First-principles data

NiTi11O24 (Immm) / r2SCANh / formation energy per atom -3.12 eV/atom
CuHgBeInTe4 (#82) / hybrid DFT (HSE06) / formation energy per atom -0.39 eV/atom
Er6PtCl10 (P-1) / r2SCAN+rVV10 / formation energy per atom -2.27 eV/atom
Sc3Zr6C8 (P1) / DFT (r2SCAN) / formation energy per atom -0.86 eV/atom
Sc6AgPb (#187) / DFT (r2SCAN) / formation energy per atom -0.22 eV/atom
yavapaiite-type BaZr(PO4)2 / DFT (r2SCAN) / formation energy per atom -3.08 eV/atom
CsLa27As26 (#221) / r2SCAN+rVV10 / formation energy per atom -1.42 eV/atom
Ca7Pb2Ge7F48 (P1) / DFT (r2SCAN) / formation energy per atom -3.17 eV/atom
CsTi3O6 (#71) / DFT (r2SCAN) / formation energy per atom -3.14 eV/atom
ScZrInB3 (#164) / DFT (r2SCAN) / formation energy per atom -0.81 eV/atom
Zr3Mn3Sn2Si (P-62m) / DFT (r2SCAN) / formation energy per atom -0.53 eV/atom
CsNaSiAs2 (C2/m) / r2SCAN+rVV10 / formation energy per atom -0.52 eV/atom